Simulation summary

NCl (space group F-43m); PET-OMat-S (machine-learned potential) (remark: doubtful: it includes the strain energy of another functional's geometry); relative energy vs. the P-1 polymorph: 2636 meV per atom